## InGaZnO4 (P2/m, No. 10), V_O-V_In complex, ordered cations, In-site coordination 6 O (2.19 Å mean) and O-site coordination 3 In + 1 Zn (2.12 Å mean), magnetic moment 1 μB at charge +2 and 2 μB at charge +1, metastable structure in charge state +2
DFT-HSE06 results
remark: may be a broken-symmetry spin state; one charge is never the lowest (negative U); one charge would lose its carrier to a band
mass-weighted displacement ΔQ between charge states +2 and +1: 2.60 amu^½ Å
largest atomic displacement between the +2 and +1 charge states: 0.13 Å